Calculated properties

Formula  Space group  Case  Functional  Remark  E_form [eV]
Ti4C3N  #166  neutral carbon vacancy (site 1 of 2), 32-atom cell, μ_i = μ_i(pure element)  r²SCAN  doubtful: it includes the strain energy of another functional's geometry  1.35